First-principles data

Formula & Case & Theory & Remark & E(solute at its most stable site on either fracture surface) − E(solute on a substitutional site in bulk Cu) [eV] \\
\hline
Pd at the Σ13 (510)[001] STGB in fcc Cu & solute coverage of one atom per 0.98 nm² & r²SCAN & not checked against measurements & -0.15 \\